{"compound": "ordered WSe₀.₂₅S₁.₇₅", "space_group": "Cm", "method": "GFN1-xTB (tight binding)", "remark": "doubtful", "conduction-band effective mass [m_0]": 0.64}
{"compound": "HfGe3O8", "space_group": "C2/m", "method": "rev-vdW-DF2", "conduction-band effective mass [m_0]": 0.27}
{"compound": "ordered Sc₀.₅Al₀.₅N", "space_group": "Cm", "system": "-0.5% equibiaxial strain in (010)", "method": "r2SCAN", "conduction-band effective mass [m_0]": 1.15}
{"compound": "cubic perovskite KGeI₃", "method": "WC", "remark": "doubtful: the gap is so narrow that the bands may be inverted", "conduction-band effective mass [m_0]": 0.06}